First-principles data

With DFT (r2SCAN), we obtain for ordered LiAl₀.₅Ga₀.₅Te₂ [I4̄] (remark: doubtful: it includes the strain energy of another functional's geometry) a ΔH_mix relative to LiGaTe₂ (I4̄2d) and LiAlTe₂ (I4̄2d) of 0.666 meV/atom.